Computed values

## alpha-Al2O3 (R-3c), interstitial W, charge +1, spin 1/2, about Ci symmetry, nucleus: Al with 6 O at 1.83 to 2.01 Å, 2.86 Å from the atom with the most spin, mean of 2 alike
DD-PBE0 on HSE06 geometries results
remark: the isotropic part lacks core polarization
a_iso(²⁷Al): 6.56 MHz
axial hyperfine coupling constant b of ²⁷Al with A∥ = a + 2b: 0.51 MHz